Calculated properties

Task: estimate the r2SCAN result for W$_{2}$Mo$_{2}$RuRhCo$_{10}$ (Imm2).
Answer: electronic density of states near the Fermi level (within about 0.4 eV) 0.624 states/eV per atom, spin polarization near the Fermi level -1.65 % and largest local magnetic moment (spin contribution) 1.039 Bohr magnetons

Task: estimate the M08-HX result for In$_{3}$GaSb$_{4}$ (Fmm2).
Answer: calculated bandgap 2.82 eV

Q: What does HISS give for V$_{\mathrm{Y}}$ (q = 0) in Y$_{6}$ZrO$_{12}$ (R$\bar{3}$) (38-atom cell)?
A: The electronic density of states near the Fermi level (within about 0.4 eV) is 0.452 states/eV per atom.

Task: estimate the PBEsol result for a (001) film of Mn$_{4}$Al$_{3}$ (about 10 Å thick ({100} on the underlying cubic axes)).
Answer: work function φ 3.71 eV

Task: estimate the AM05 result for ZrNb$_{2}$Si$_{2}$C$_{5}$ (P3m1).
Answer: electronic density of states near the Fermi level (within about 0.4 eV) 0.301 states/eV per atom

Task: estimate the HSE06 result for Si$_{\mathrm{Sb}}$ (site 2 of 3) in La$_{2}$Pd$_{3}$AuSb$_{4}$ (C222) (1 in 12).
Answer: ΔE$_{sub}$ 0.00 eV

Task: estimate the r2SCAN result for a (100)-oriented surface of La$_{2}$Cu$_{2}$O$_{5}$ (Pbam) (5.4 Å film).
Answer: electronic density of states near the Fermi level (within about 0.2 eV) 0.482 states/eV per atom

Task: estimate the r2SCAN result for a (100)-oriented surface of SrRh$_{2}$Sn$_{2}$ (P4/nmm) (9.0 Å film).
Answer: surface energy 1.02 J/m²

Task: estimate the r2SCAN result for a neutral Se vacancy (site 1 of 3) in Pb7S2Se5 (C2/m) (42-atom cell, from the pure elements).
Answer: formation energy 2.55 eV

Task: estimate the r2SCAN result for Ag2CuSbSe4 (I-42m).
Answer: cell length a 5.755 Å and c 12.45 Å

Task: estimate the AM05 result for a neutral Nb-on-Ta antisite in Sr2TaNbO6 (P4/mmm) (40-atom cell).
Answer: electronic density of states near the Fermi level (within about 0.4 eV) 0.249 states/eV per atom

Q: What does vdW-DF2 give for TlCoF$_{6}$ (R$\bar{3}$)?
A: The electronic density of states near the Fermi level (within about 0.4 eV) is 0.511 states/eV per atom, the spin polarization near the Fermi level is -54.21 % and the largest local magnetic moment (spin contribution) is 3.071 Bohr magnetons.

Q: What does rev-vdW-DF2 give for In substituting for Si (site 2 of 5) in SnSi5 (Cmc21) (1 in 30)?
A: The electronic density of states near the Fermi level (within about 0.4 eV) is 0.100 states/eV per atom.

Q: What does HSE06 give for LiPoO2Br (P21/m)?
A: The ΔE$_{f}$ is -1.27 eV atom⁻¹.

Q: What does AM05 give for a (001)-oriented surface of Rh$_{6}$Zn$_{5}$B (Immm) (6.1 Å film) (remark: doubtful: it includes the strain energy of another functional's geometry)?
A: The surface energy is 2.10 J/m².

Task: estimate the r2SCAN+D3(BJ) result for a sheet of SbSe (C2/m) (2 layers).
Answer: mean nearest-neighbour (NN) spacing 2.659 Å, separation of the outermost nuclei along the surface normal 11.02 Å and mean interlayer distance 7.101 Å

Q: What does PBEsol give for P$_{\mathrm{As}}$ in Ta$_{4}$InC$_{2}$As (P$\bar{6}$m2) (1 in 4)?
A: The ΔE$_{sub}$ is -0.73 eV.

Task: estimate the r2SCAN result for V$_{\mathrm{As}}$ (q = 0) (site 3 of 3) in Ca$_{2}$Cu$_{3}$NiAs$_{4}$ (P$\bar{4}$m2) (30-atom cell).
Answer: electronic density of states near the Fermi level (within about 0.4 eV) 0.440 states/eV per atom

Q: What does HISS give for a (001)-oriented surface of Ni$_{2}$Cu (I4$_{1}$/amd) (20.9 Å film) (remark: doubtful: it includes the strain energy of another functional's geometry)?
A: The surface energy is -1.73 J/m².

Q: What does r2SCANh give for Cr substituting for Ni in Na2NiO2 (Cmc21) (1 in 6)?
A: The calculated largest energy gap near the Fermi level is 2.231 eV, the calculated E$_{gap}$ (HOMO-LUMO) is 2.231 eV, the net spin magnetisation per cell is 4 Bohr magnetons and the largest local magnetic moment (spin contribution) is 3.555 Bohr magnetons.

Q: What does PBEsol+D3 give for Cd$_{4}$SeS$_{3}$ (P$\bar{4}$3m)?
A: The mixing enthalpy with respect to F$\bar{4}$3m CdS and F$\bar{4}$3m CdSe is 4.221 meV atom⁻¹.

Task: estimate the HSEsol result for a (010)-oriented surface of CoCu$_{7}$ (P2$_{1}$/m) (6.2 Å film).
Answer: calculated bandgap 0.00 eV

Q: What does r2SCAN give for a (110)-oriented surface of Ti$_{8}$Ir$_{2}$Ga (C2/m) (12.3 Å film)?
A: The surface energy is 2.10 J/m².

Task: estimate the PBEsol result for Pt$_{6}$CoAl$_{2}$ (Fmmm).
Answer: ΔE$_{f}$ -0.57 eV atom⁻¹